DFT results

In replacing Sn (site 2 of 2) in TiSn3Se8 (space group P-3m1) (1 in 9) was studied in LDA, where its computed ε(lowest unoccupied) − ε(highest occupied) equals 0.000 eV.
The neutral P vacancy (site 1 of 5) in Ga4Al2P5As (space group Pmm2) (48-atom cell) was studied in PBEsol, where its computed ε(lowest unoccupied) − ε(highest occupied) equals 0.000 eV.
CuAlCr4S8 (space group I-4m2) was studied in PBE, where its computed ε(lowest unoccupied) − ε(highest occupied) equals 0.057 eV.
A neutral Mg-on-S antisite (next to 6 Mg) in Mg5ZnS6 (space group C2/m) (24-atom cell) was studied in HSE06, where its computed ε(lowest unoccupied) − ε(highest occupied) equals 0.000 eV and its maximum local spin moment equals 0.001 μ_B.